DFT results

## Sr2HfAlO6 (Fm-3m)
DFT-r2SCAN results
density of states within about 0.2 eV of the Fermi energy: 0.453 states/eV per atom
GH: 97.87 GPa
isotropic Young's modulus in the Voigt–Reuss–Hill (VRH) scheme: 246.8 GPa
elastic stiffness coefficient c11: 311.3 GPa
elastic stiffness coefficient c12: 102.6 GPa
elastic stiffness coefficient c44: 93.77 GPa

## Si3C2Ge (I-4m2)
DFT (LDA) results
density of states within about 0.2 eV of the Fermi energy: 0.199 states/eV per atom

## LiZnSb (F-43m)
DFT (LDA) results
remark: without LO-TO splitting
highest phonon wavenumber at q = 0 (without LO–TO splitting): 303 cm-1

## SrLaPTe (R3m)
DFT-PBEsol results
volume: 31.0 Å³ per atom

## TiRh2 (P2/m)
DFT-r2SCAN results
density of states within about 0.4 eV of the Fermi energy: 0.652 states/eV per atom

## BaMg2SeS2 (Immm), +3% uniaxial strain along [001]
HISS results
theoretical direct band gap: 3.059 eV

## CoNi5 (Cmmm), at the lattice parameters of CoCu5
DFT-r2SCAN results
magnetic moment per atom: 0.97 μB per atom

## Hg2SnGeAs4 (I-4)
PET-OMat-S (machine-learned potential) results
incompressibility: 52 GPa

## gray As (R-3m), -3% uniaxial strain along [11-20], other dimensions held
DFT (LDA) results
density of states within about 0.2 eV of the Fermi energy: 0.092 states/eV per atom
E_strain: 9.910 meV per atom
uniaxial stress σ (positive in tension): -5.053 GPa

## RbClF2 (R-3m)
rSCAN results
remark: doubtful: it includes the strain energy of another functional's geometry
ΔHf: -1.79 eV atom⁻¹

## VIr2Rh (P4/mmm), biaxially strained by +2% in the (110) plane
BEEF-vdW results
remark: without LO-TO splitting
highest phonon wavenumber at q = 0 (without LO–TO splitting): 197 cm-1

## Sr2HfS4 (Pbam), +1% strain applied along the [010] axis
DFT-HSE06 results
theoretical direct band gap: 2.461 eV

## Ag3AlGa2Se6 (P31m)
DFT-HSE06 results
remark: doubtful: the cell and its end members may not have kept one structure
mixing energy relative to AgAlSe2 and AgGaSe2 in the P3m1 structure: 0.581 meV per atom

## GaAl3As2Sb2 (P3m1)
HISS+SOC results
theoretical direct band gap: 0.520 eV
mh* (harmonic average over directions): 0.208 mₑ

## SrCa2Se3 (P-3m1)
PBEsol+SOC results
effective mass of electrons: 0.39 mₑ

## FeIr7 (Fm-3m)
DFT (LDA) results
remark: not the ground state
magnetic moment per atom: 0.03 μB per atom